DFT results

r²SCAN on r²SCAN+rVV10 geometries gives a surface Ir atom (bonded to 9 Ir, and to B of the adsorbate; 0.1 Å above the adsorbate-free surface's top heavy atom) beside reacted BCl3 (split into BCl2 (on Ir) and Cl (on Ir)) on bare (111)-oriented iridium surface (coverage 0.98 per nm²) (remark: other products may be lower) an initial-state Bader charge of Ir (no core hole) of -0.27 e and a Q_Bader of Ir (final state, incl. core-hole charge) of -0.44 e.